Computed values

| Compound | System | Method | Remark | Quadrupole coupling C_Q of ¹⁷O [MHz] |
|---|---|---|---|---|
| amorphous-phase InGaZnO4 | O atom (bonded to 1 Ga and 3 Zn; 1.80 Å from the defect) at interstitial H (charge -1; as a hydroxyl; nearest metals Zn at 2.3 Å, Ga at 2.4 Å, Zn at 2.6 Å, Ga at 2.7 Å and Zn at 2.7 Å) | LAK on r2SCAN geometries | such values missed their lab check; a learned potential made the glass; the structure isn't a minimum in HSE06; it may ionize in a larger cell; metals trap two of the electrons, and in HSE06 such forms are almost never as stable as charge +1; includes a lasting rearrangement of the glass | -1.37 |